First-principles data

Q: What does HSE06 ΔSCF give for an N atom (bonded to 2 Si at 1.72 Å and 1 Ga at 1.90 Å; 2.8 Å from the defect's centre; 1.2 Å into the amorphous Si3N4 from the interface at the Ga face (0001) of GaN) at an N dangling bond (backed by two Si and one Ga) (charge 0; spin moment 1 μB; 1.3 Å into the amorphous Si3N4 from the interface at the Ga face (0001) of GaN) in a stack of Si3N4 on the polar faces of GaN (remark: atoms' shifts narrowly missed their lab check; one small model of the interface; the mean of any spin-split line; the carrier is trapped on other atoms nearby; includes this model's interface dipole)?
A: The core-level N 1s binding-energy shift (relative to the mean line inside the GaN without the defect) is -0.48 eV.

Task: estimate the HISS result for Co_Al in alpha-Al₂O₃ (net spin 1 μB at charge +1 and 0 μB at charge 0) (remark: such values missed their lab check).
Answer: relaxation energy (charge +1, from the geometry of charge 0) 0.94 eV, Huang Rhys factor (charge +1, from the geometry of charge 0) 10, effective phonon energy (charge +1, along the +1/0 configuration coordinate) 83 meV, relaxation energy (charge 0, from the geometry of charge +1) 0.98 eV, Huang Rhys factor (charge 0, from the geometry of charge +1) 11 and effective phonon energy (charge 0, along the +1/0 configuration coordinate) 86 meV

Q: What does r2SCAN+rVV10 give for the band of the C-H stretch of CH3 bonded to N (the higher in wavenumber of 2 such; 2 modes per cell) at the reacting site before the step NMe2* → NMe* + CH3* (earlier: NMe2 is adsorbed alone) on clean Mo(110) (1.1 nm² cell) (remark: such values missed their lab check in r2SCAN+rVV10)?
A: The harmonic wavenumber of the band's lowest mode is 2976 cm-1 and the harmonic wavenumber of the band's highest mode is 2980 cm-1.

Q: What does r2SCAN give for the 13 O atoms (those within 4 Å of the defect) at an O vacancy holding one H (charge +1; as H on metal; the missing O was bonded to 1 In and 2 Ga; nearest metals Ga at 1.7 Å, In at 2.0 Å, Ga at 2.6 Å, Ga at 3.3 Å and In at 3.4 Å) in amorphous indium gallium oxide with an atomic In:Ga ratio of 1:2 (remark: not checked against measurements; a learned potential made the glass; without the cell's charged background, about 0.2 eV higher per unit of positive charge)?
A: The mean initial-state O 1s binding-energy shift (relative to the same atoms without the defect) is 0.12 eV.

Q: What does r2SCAN+rVV10 give for rutile-type TiO₂ with 1 substitutional Nd on the Ti sublattice and 1 interstitial H per 16-formula-unit cell (lowest arrangement found, stress-free, space group P1) (remark: not checked against measurements; the rutile cell is partly reconstructed; the rutile cell can't hold a distortion that may lower it; 4f levels left out)?
A: The share of O in the valence band edge is 0.98, the share of Ti in the conduction band edge is 0.94 and the share of O in the conduction band edge is 0.05.

Task: estimate the rev-vdW-DF2 result for SiH₃Cl* → SiH₃* + Cl* on Ni/Si-terminated NiSi(111) with 1.9 Me-amd per nm² (1.54 nm² cell, Me-amd: N,N'-dimethylacetamidinate) (remark: not checked against measurements; an adsorbed state may be short-lived; the layer rearranges into a higher form than its reference, and a lower one may exist; the search may have missed a lower arrangement of the layer).
Answer: reaction energy (each species adsorbed separately) -0.88 eV

Q: What does rev-vdW-DF2 give for an ordered monolayer of the amine C10H6F17N (R-NH2 → RNH2*, R = 1H,1H,2H,2H-perfluorodecyl) on clean Ni(111) (3.21 molecules per nm², 1 per cell) (remark: this kind of calculation missed its lab check; such tilts were far too large)?
A: The tilt of the tails from the surface normal is 44 degrees.

Q: What does r2SCAN give for an O atom (bonded to 1 Ga and 3 Zn; 3.53 Å from the defect) at interstitial H (charge +1; as a hydroxyl; nearest metals Zn at 2.3 Å, In at 2.4 Å, In at 2.6 Å, In at 2.7 Å and In at 3.5 Å) in a-InGaZnO (In:Ga:Zn = 3:2:1) (remark: not checked against measurements; a learned potential made the glass; without the cell's charged background, about 0.2 eV higher per unit of positive charge; with the core hole its sign may differ)?
A: The initial-state O 1s binding-energy shift (relative to its element's mean in the defect-free film) is -0.22 eV and the initial-state O 1s binding-energy shift (relative to the same atom without the defect) is 0.10 eV.

Task: estimate the DD-PBE0 on HSE06 geometries result for La on Hf's site next to Nb on Hf's site in monoclinic HfO2 (P21/c) (charge +1, spin 1/2, about C1 symmetry, nucleus: Hf with 7 O at 2.02 to 2.50 Å, 2.5 Å from the atom with the most spin) (remark: the isotropic part lacks core polarization).
Answer: isotropic ¹⁷⁷Hf hyperfine coupling a -20.8 MHz and axial ¹⁷⁷Hf hyperfine coupling b (A∥ = a + 2b) -0.91 MHz

Task: estimate the optB88-vdW//rev-vdW-DF2 result for the reaction Co(CH2CHCH2)(CO)3* → Co(CH2CHCH2)(CO)2* + CO* on Si-terminated CoSi2(111) precovered with 6.1 I per nm² (1.49 nm² cell) (remark: the same calculation in rev-vdW-DF2 missed its lab check on clean surfaces' barriers; the barrier may be far too high, as the path may not begin at the reactant's lowest pose; the layer rearranges into a higher form than its reference, and a lower one may exist; the search may have missed a lower arrangement of the layer; no saddle was found on the path; it binds differently on the clean surface).
Answer: energy of the proposed path's top less that on the clean surface, both relative to the gas 0.82 eV

Q: What does rev-vdW-DF2//r2SCAN+rVV10 give for the reaction 1/2 F2(g) → F(surface) on initially unpassivated niobium (110) surface with fluorine adsorbed to an areal density of 9.8 atoms/nm² (0.92 nm² cell) (remark: r2SCAN+rVV10 missed its lab check)?
A: The mean reaction energy (from zero up to this coverage) is -4.76 eV and the mean reaction energy (from 6.5 per nm² up to this coverage) is -4.70 eV.

Q: What does transition-state theory on RPBE//r2SCAN+rVV10 give for the reaction O-SiH3* + AcOH → O-SiH2(OAc)* + H2 (co-reactant's ligand exchange; following O-H* + SiH3(NiPr2) → O-SiH3* + HNiPr2; the grafted Si is bonded to one O of the surface) on (101)-oriented alpha-cristobalite SiO₂ with a silanol number of 4.9 OH/nm2 (all single silanols) (1.63 nm² cell) (remark: r2SCAN+rVV10 missed its lab check on barriers)?
A: The log10 of the rate constant of crossing the barrier in s⁻¹ (from the adsorbed state, 300 °C) is -0.1 and the log10 of the rate constant of crossing the barrier in s⁻¹ (from the adsorbed state, 400 °C) is 1.6.

Task: estimate the HSE06 result for Cu_Zn–Li_Zn in wurtzite ZnO (charge -1, spin 1/2, about Cs symmetry, nucleus: Cu with 4 O at 1.86 to 2.02 Å, part of the defect and with the most spin) (remark: transition-metal guests' couplings missed their lab check; the orbital term is left out, and may be large).
Answer: axial ⁶³Cu hyperfine coupling b (A∥ = a + 2b) 298 MHz

Q: What does rev-vdW-DF2 give for the reaction CH2C(C)O* → CH2CC* + O* on Al/Cu-terminated η2-CuAl(001) (axes b < c < a) (remark: not checked against measurements)?
A: The reaction energy (each species adsorbed separately) is -0.05 eV.

Q: What does HISS give for a Si dangling bond backed by two Si and one O near the SiO₂/Si₀.₇₅Ge₀.₂₅(001) interface, with the Si₀.₇₅Ge₀.₂₅ strained to Si (0.7 Å into the Si0.75Ge0.25 from interface 2, total charge 0, reaction: Si• + H2 → Si-H + H) (remark: one path at one site in one model; the same calculation in HSE06 missed its lab check)?
A: The reaction energy from separated reactants to separated products is 1.13 eV.

Task: estimate the r2SCAN+rVV10 result for the etch step CCl4(g) → CCl3 (on 2 Rh) + Cl (on 3 Rh), where the CCl3 is held only through its Cl, with no bond from its C to the surface (CCl4 breaking its C-Cl bond) on clean Rh(111) (0.99 nm² cell) (remark: not checked against measurements; r2SCAN+rVV10's magnetism here may be an artefact).
Answer: activation barrier (from the adsorbed state) 0.07 eV, transition-state energy (relative to the separated reactants) -1.21 eV and overall barrier (largest rise from any state to a later one) 0.07 eV

Task: estimate the r2SCAN result for a three-coordinated Si dangling-bond site (all three neighbours O) near the interface of SiO₂ on a Si(001) substrate, interface model 3 (3.6 Å into the amorphous SiO2 from interface 2, total charge 0, reaction: Si• + HF → Si-F + H) (remark: one path at one site in one model; not checked against measurements).
Answer: reaction energy from separated reactants to separated products -1.05 eV

Q: What does r2SCAN give for F_N–Sc_Ga in wurtzite GaN (charge +2) (remark: such values missed their lab check, which had only other elements)?
A: The initial-state Ga 2p binding-energy shift from the perfect crystal (mean over 3 atoms 2.7 Å from the defect's centre) is 1.60 eV and the initial-state Ga 2p binding-energy shift from the perfect crystal (one atom 3.4 Å from the defect's centre) is 0.68 eV.

Q: What does HSE06 give for Cl on O's site in cubic Y2O3 (Ia-3) (net spin 0 μB at charge +1 and 1 μB at charge 0) (remark: such values missed their lab check)?
A: The relaxation energy (charge +1, from the geometry of charge 0) is 1.31 eV, the Huang Rhys factor (charge +1, from the geometry of charge 0) is 35, the effective phonon energy (charge +1, along the +1/0 configuration coordinate) is 33 meV and the effective phonon energy (charge 0, along the +1/0 configuration coordinate) is 34 meV.

Task: estimate the LAK on r2SCAN geometries result for a Zn atom (bonded to 4 O; 2.48 Å from the defect) at interstitial H (charge -1; as a hydroxyl; nearest metals Zn at 2.5 Å, In at 2.5 Å, Zn at 2.6 Å, In at 2.7 Å and Zn at 2.7 Å) in amorphous In-Zn oxide (In:Zn = 1:3) (remark: such values missed their lab check; a learned potential made the glass; it may ionize in a larger cell; metals trap two of the electrons, and in HSE06 such forms are almost never as stable as charge +1).
Answer: quadrupole coupling C_Q of ⁶⁷Zn -29.0 MHz

Q: What does r2SCAN+rVV10 give for polar orthorhombic (Pca21) ZrO2 with N on 3.12% of the anion sites and H on 3.12% of the anion sites (stress-free, Zr32O60N2H2 cell, uniform polarization reversal through the tetragonal structure) (remark: not checked against measurements)?
A: The switching barrier is 35.0 meV per formula unit, the energy of the reversed state relative to the start, with the dopants left in place is 0.0 meV per formula unit and the spontaneous polarization (half the charge switched along c) is 50.5 μC/cm².

Q: What does rev-vdW-DF2 on r2SCAN+rVV10 geometries give for the reaction Si-CH3 + CH3OH → Si-OCH3 + CH4 of one molecule with one Si-CH3 bond in organosilica glass (SiCOH) with equimolar CH3 and Si (model composition Si₂₂C₂₂O₃₃H₆₆) (at one 1.84 Å bond picked for a low transition state, with the attacked Si bonded to 3 O and 1 C, and the leaving C to 3 H and 1 Si at angles of 111°, 111° and 112° to the bond) (remark: not checked against measurements; the glass is a bond-switching model)?
A: The energy of the molecule beside the bond before it reacts (relative to the free gas and the empty glass) is -0.54 eV.

Q: What does r2SCAN + Landauer transport give for Mg on the Al site at the Σ5 (310)[001] symmetric tilt grain boundary of L1_2 Al₃Sc (1.89 solute atoms per nm²) (remark: this method missed its lab check on pure metals' clean boundaries; may not be converged)?
A: The specific resistance added to the clean boundary's is 0 fΩ m², the specific resistance is 1.79 fΩ m², the mean electron reflection probability is 50.9 % and the Landauer conductance per area is 0.2840 ×10¹⁵ S/m².

Task: estimate the r2SCAN on HSE06 geometries result for Cl_C–Ti_Si in 4H-SiC (4H polytype, charge -1, spin 1, on the quasi-cubic site of C and the quasi-cubic site of Si, about Cs symmetry, nucleus: Si with 4 C at 1.81 to 1.91 Å, 3.17 Å from the atom with the most spin, mean of 4 alike) (remark: the isotropic part lacks core polarization).
Answer: isotropic ²⁹Si hyperfine coupling a -11.2 MHz and axial ²⁹Si hyperfine coupling b (A∥ = a + 2b) -0.57 MHz

Task: estimate the r2SCAN on r2SCAN+rVV10 geometries result for the reaction Si-OH + HBr → Si-Br + H2O of one molecule with one Si-OH bond in amorphous SiO₂ network averaging 1/6 OH group per Si atom (model stoichiometry Si₃₆O₇₅H₆) (at one 1.61 Å bond picked for a low transition state, with the attacked Si bonded to 4 O, and the leaving O to 1 H and 1 Si at an angle of 125° to the bond) (remark: the same calculation in r2SCAN+rVV10 missed its lab check on reaction energies; the glass is a bond-switching model).
Answer: reaction energy (from the free gas and the empty glass, with the by-product removed to the gas, negative if favourable) 0.71 eV

Task: estimate the r2SCAN ΔSCF on r2SCAN+rVV10 geometries result for a C atom (bonded to 2 H, N and C; one of 4 alike) of intact adsorbed Zr(NEtMe)4 on clean cubic TaN(100) in a distorted geometry (coverage 0.65 per nm²) (remark: not checked against measurements; the thin slab distorts; the surface is metastable, as it has a lower form; the slab is probably too thin, so it may be 0.4 eV off).
Answer: initial-state part of the C 1s shift (relative to C bonded to 2 H, N and C in gaseous Zr(NEtMe)4, after adding the adsorbate-free surface's work function) 1.08 eV

Q: What does PBEsol on HSE06 geometries give for Si on Hf's site next to Si on Hf's site in HfSiO4 (I41/amd) (charge +2, spin 1, about C1 symmetry)?
A: The net spin on all the Hf atoms is -0.02 electrons, the net spin on all the O atoms is 2.04 electrons and the net spin on all the Si atoms is -0.01 electrons.

Q: What does G0W0@ωB97X-D3(BJ)//ωB97X-D3(BJ) give for gaseous GeMe(OH) (name: hydroxo(methyl)germanium)?
A: The binding energy of occupied level 7 (counted from the highest, with levels of like energy grouped) is 17.6 eV.

Task: estimate the HSE06 on r2SCAN geometries result for an H atom (neighbours Zn at 1.58 Å (which has 3 O), Ga at 1.79 Å (4 O); nearest O at 2.34 and 2.59 Å) at an O vacancy holding one H (charge 0; as H on metal; the missing O was bonded to 1 Ga and 3 Zn; nearest metals Zn at 1.8 Å, Ga at 1.9 Å, Zn at 1.9 Å, Zn at 2.0 Å and Zn at 3.7 Å) in amorphous gallium zinc oxide with an atomic Ga:Zn ratio of 1:1 (remark: not checked against measurements; a learned potential made the glass; it may ionize in a larger cell; this form is never the stable one in HSE06).
Answer: isotropic ¹H hyperfine coupling 87 MHz, principal ¹H hyperfine value (smallest in size) 81.0 MHz, principal ¹H hyperfine value (middle in size) 82.0 MHz and principal ¹H hyperfine value (largest in size) 97.0 MHz

Task: estimate the PBEsol ΔSCF on r2SCAN+rVV10 geometries result for an O atom (in O4Ru; bonded to Ru, and to 2 Ge of the surface) of reacted RuO4 (inserted into a surface bond) on chlorine-passivated Ge(100)-2×1 surface with a single Cl on every dimer atom (coverage 0.78 per nm²) (remark: its lab check passed, but had no case like this; other products may be lower).
Answer: core-level O 1s binding energy (from the vacuum level of the adsorbate-free surface, calibrated to one measured line) 537.10 eV

Q: What does r2SCAN give for one excess Co atom in nickel silicide NiSi₂ (Fm3̄m, no. 225) (having taken the site of one Ni, which it pushed off)?
A: The Bader charge of Co is -1.03 e, the magnetic moment of Co is 0 μB, the relaxation volume is 2.9 Å³ and the shortest Co-Si distance is 2.26 Å.

Task: estimate the DD-PBE0 on HSE06 geometries result for Sn on In's site next to a vacancy of P in zinc-blende InP (F-43m) (charge +1, spin 1/2, about Cs symmetry, nucleus: In with 4 P at 2.55 to 2.57 Å, 7.27 Å from the atom with the most spin, mean of 2 alike) (remark: this charge is never the stable one; the isotropic part lacks core polarization).
Answer: isotropic ¹¹⁵In hyperfine coupling a 89.0 MHz and axial ¹¹⁵In hyperfine coupling b (A∥ = a + 2b) 4.55 MHz